Q: What does DFT-HSE06 give for the Auᵢ defect in Al₈SbAs₇ [F-43m] (chemically ordered alloy)?
A: The Au–Al nearest-neighbour bond length for charge +1 is 2.51 angstrom and the Au–Al nearest-neighbour bond length for charge -1 is 2.51 angstrom.